Simulation summary

Compound; Space group; Case; Theory; Electron work function [eV]
NbCrSi; P-62m; (10-10) surface; r2SCAN; 4.04
NiRhAs (101) surface; Pnma; non-spin-polarized; r2SCAN; 4.90
MoCr2C (001) surface; Cmcm; non-spin-polarized; r2SCAN; 4.16
PrCoSbH; P4/nmm; (101) surface; r2SCAN; 4.19
EuZn5 (21-32) surface; P6/mmm; -; r2SCAN+rVV10; 3.68
Cu4Ag (001) surface; P4/nmm; -; r2SCAN; 4.37
Zr8Sn4CN3; P-3m1; (10-10) surface; r2SCAN; 3.43
C15 ZrIr2 (311) surface; -; -; r2SCAN; 4.52
GdZn; Pm-3m; (211) surface; r2SCAN; 3.19
Zr2Ni3Ga5 (010) surface; Cmc2_1; non-spin-polarized; r2SCAN; 4.60
Ta2Se (001) surface; P4/nmm; -; vdW-DF-cx; 3.85
Nb3V; Cmcm; (221) surface; r2SCAN; 4.51
BeHf6N4 (10-1) surface; C2/m; -; r2SCAN; 3.59
Ni2B; I4/mcm; (211) surface, no spin; RPBE; 5.01
Rh7Bi4S4 (001) surface; C2/m; -; r2SCAN; 4.58
Fe5Ga3 (111) surface; Cmmm; -; r2SCAN; 4.34